First-principles data

Formula	Symmetry	Functional	Result
trigonal CuSb2	No. 164	r2SCAN+rVV10	Cu–Sb nearest-neighbor distance 2.62 angstrom
triclinic C16H14Cl2N4OZn	No. 2	r2SCAN+rVV10	C–H nearest-neighbor distance 1.07 angstrom; minimum C–C interatomic distance 1.20 angstrom; C–N nearest-neighbor distance 1.34 angstrom; C–O nearest-neighbor distance 1.36 angstrom; Zn–N nearest-neighbor distance 2.04 angstrom; Zn–Cl nearest-neighbor distance 2.21 angstrom